First-principles data

| compound | symmetry | system | theory | remark | result |
|---|---|---|---|---|---|
| an O vacancy near the interface of nitrided SiO2 on 4H-SiC(11-20) | - | 0.6 Å into the amorphous SiO2 from interface 1, at a site bonded to 2 Si | HISS | one site in one model; the defect moves or rebonds away from this site; the same calculation in HSE06 missed its lab check | effective correlation energy U_eff at charge state -1 -1.25 eV |
| reaction of Ti(CH₃)Cl₃ with N₂H₄ to form Ti(NH₂NH)(CH₃)Cl₂ and HCl in the gas phase | - | - | transition-state theory with Eckart tunneling on CCSD(T)//ωB97X-D3(BJ) | the same calculation in ωB97M-V missed its lab check on rates; its basis overbinds saddles with such heavy atoms, so the barrier is probably too low | log₁₀ of the rate coefficient in cm³ molecule⁻¹ s⁻¹ at 100 °C in the high-pressure limit -16.0; log₁₀ of the rate coefficient in cm³ molecule⁻¹ s⁻¹ at 200 °C in the high-pressure limit -15.7; log₁₀ of the rate coefficient in cm³ molecule⁻¹ s⁻¹ at 300 °C in the high-pressure limit -15.4; log₁₀ of the rate coefficient in cm³ molecule⁻¹ s⁻¹ at 400 °C in the high-pressure limit -15.2 |
| divanadium nitride | P3̄1m, no. 162 | solute Y atoms, rich limits from the elemental reference phases or the onset of spontaneous vacancy formation, neglecting secondary compound phases | PBEsol on r2SCAN geometries | the same calculation in r2SCAN missed its lab check | equilibrium activation energy for diffusion by the V vacancy mechanism, relative to its most stable site (V-rich limit) 5.22 eV; equilibrium activation energy for diffusion by the V vacancy mechanism, relative to its most stable site (N-rich limit) 3.54 eV |
| CH₃CHCHC(CH₃)O adsorbed on the Al/Cu-terminated (001) surface of η2-CuAl, indexed with b < c < a | - | - | rev-vdW-DF2 | this method missed its lab check | adsorption energy (negative values indicate binding) -2.83 eV; formation energy relative to CH₄(g), H₂O(g) and H₂(g) 2.57 eV |
| Rh(111)/w-Zn₀.₆₇Mg₀.₃₃O(0001)/Rh(111) capacitor in short circuit | - | 8 cation layers thick, ordered alloy with zigzag minority-cation chains, fcc Rh strained to match the film, abrupt interfaces, single domain, layers numbered from the interface the polarization points away from | r2SCAN+rVV10 | not checked against measurements | LDOS at EF (cation plane 1) 0.027 per eV per cation; LDOS at EF (cation plane 2) 0.0017 per eV per cation; LDOS at EF (cation plane 3) 0.00018 per eV per cation; LDOS at EF (cation plane 4) 3.7e-05 per eV per cation; LDOS at EF (cation plane 5) 5.6e-05 per eV per cation; LDOS at EF (cation plane 6) 0.00058 per eV per cation |
| vanadium on In's site in free-standing monolayer InSe | - | - | r2SCAN+rVV10 | such values missed their lab check | E(0/+1) - E_VBM 0.01 eV; donor ionization energy (0/+1) 2.06 eV; (+1/0) charge transition level relative to the vacuum level -6.26 eV; acceptor ionization energy (-1/0) 1.87 eV; E_CBM - E(-1/0) 0.20 eV; (0/-1) charge transition level relative to the vacuum level -4.40 eV |
| an extra Sn atom in amorphous ZrB2 | - | relaxed from the largest voids, mean over sites | DFT (r2SCAN) | a learned potential made the glass | Bader charge of Sn at its equilibrium site -0.27 e; atomic volume of Sn at its relaxed site from Bader analysis 21.3 Å³; on-site magnetic moment of tin in its relaxed configuration 0 Bohr magnetons; nearest-neighbor distance of Sn in the relaxed structure 2.35 Å |
| reaction Ti(CH3CH(CH3)O)4* → Ti(CH3CH(CH3)O)3(CH3C(CH3)O)* + H* on Si-terminated C54-TiSi2(111) precovered with 17.6 Ti per nm² | - | slab cell with a surface area of 1.82 nm² | harmonic transition-state theory on RPBE//rev-vdW-DF2 | an adsorbed state may be short-lived; the surface itself rearranges; only an estimate, as no saddle converged; may be too fast, as any rise to the separated fragments isn't counted | log₁₀ of the forward rate constant kf (s⁻¹) at 200 °C 8.4; log₁₀ of the forward rate constant kf (s⁻¹) at 300 °C 9.1; log₁₀ of the forward rate constant kf (s⁻¹) at 400 °C 9.6 |
| amorphous indium zinc oxide with an atomic In:Zn ratio of 1:5 | - | in the absence of defects | LAK on r2SCAN geometries | such values missed their lab check, which had only other elements; a learned potential made the glass | ensemble average of the mean ¹¹⁵In C_Q magnitude over 6 quenched structures 181 MHz; average magnitude of the ¹¹⁵In quadrupole coupling constant C_Q, lowest of 6 melt-quenched structures 142 MHz; average magnitude of the ¹¹⁵In quadrupole coupling constant C_Q, highest of 6 melt-quenched structures 208 MHz; 1σ configurational spread of the mean ¹¹⁵In quadrupole coupling magnitude C_Q among 6 quenched configurations 23 MHz |
| extra Ge atom in methyl-doped organosilicate glass (SiCOH) at one CH3 to three Si | - | average of the lowest-energy sites of the cells | HSE06 on r2SCAN geometries | not checked against measurements; the glass is a bond-switching model | E(+1/+2) - E_VBM 2.61 eV; E(0/+1) - E_VBM 2.75 eV |
| gaseous GaMe2(NEt2) | - | name: (diethylamido)dimethylgallium | binary-encounter-Bethe (BEB) theory on G0W0 levels//ωB97X-D3(BJ) | this method missed its lab check | maximum of the total ionization cross section σ_ion(E) for electron collisions 24.3 Å² |
| amorphous phase of In-Ga-Zn-O with 1:4:1 cation stoichiometry | - | O atom (bonded to 3 Ga and 1 Zn; 2.94 Å from the defect) at an O vacancy (charge +2; the missing O was bonded to 2 Ga and 1 Zn; nearest metals Ga at 2.3 Å, Zn at 2.4 Å, Ga at 2.6 Å, Ga at 3.5 Å and Ga at 3.6 Å) | DFT (r2SCAN) | such values missed their lab check; a learned potential made the glass | ¹⁷O quadrupole coupling C_Q (eQV_zz/h) 4.44 MHz; quadrupole asymmetry parameter η 0.81 |